Calculated properties

CrTi$_{3}$O$_{8}$ (Pmmm) by r2SCAN -> formation energy -3.02 eV/atom
Bi$_{3}$AsSe$_{3}$ (P2$_{1}$/m) by r²SCAN+rVV10 -> formation energy -0.27 eV/atom
TlBi$_{5}$B$_{10}$O$_{24}$ (Pc) by HSE06+D3 -> formation energy -2.02 eV/atom
Cs2In2SiP4 (Ibam) by r²SCAN+rVV10 -> formation energy -0.51 eV/atom
Ta$_{2}$Ni$_{10}$BiSe$_{3}$ (Amm2) by r²SCAN+rVV10 -> formation energy -0.30 eV/atom
In3DyO6 (No. 54) by r2SCAN -> formation energy -2.35 eV/atom
Lu$_{2}$C (Fd$\bar{3}$m) by r²SCAN+D4 -> formation energy -0.48 eV/atom
ZrMnGe (P$\bar{6}$2m) by r2SCAN -> formation energy -0.71 eV/atom
AlSi$_{29}$C$_{29}$N (Cm) by r2SCAN -> formation energy -0.33 eV/atom
Li$_{3}$CuGa$_{2}$Al$_{2}$Ge$_{8}$N$_{16}$ (P1) by r2SCAN -> formation energy -0.56 eV/atom
Zr$_{2}$TiN$_{4}$ (Pnma) by HSE06 -> formation energy -1.54 eV/atom
Sr$_{6}$Ta$_{5}$O$_{18}$ (R$\bar{3}$) by r2SCAN -> formation energy -3.29 eV/atom